First-principles data

| Compound | System | Method | Remark | Atoms-in-molecules (AIM) charge on O in the ground state [e] | O Bader charge (core-hole state, incl. hole charge) [e] | Core-hole-induced increase in the adsorbate's Bader electron count (overestimates CT) |
|---|---|---|---|---|---|---|
| α-cristobalite SiO2(101) with 2.4 OSiMe3 and 2.4 OH per nm² | O atom (in C2H4O; bonded to C, and to Si of the surface; accepting an H bond from O) of reacted MeCHO (turned into C3H7O (with CH3 from the slab, on Si)), coverage 0.61 per nm² | r2SCAN on r2SCAN+rVV10 geometries | one of several forms of this termination; other products may be lower | -1.39 | -0.79 | 0.34 |